DFT results

monoclinic Au2F8Zn (P2_1/c), (001) surface, F-terminated, with F and Au beneath, from the bulk band edges
functional: r2SCAN meta-GGA
valence band maximum below the vacuum level: 9.3 eV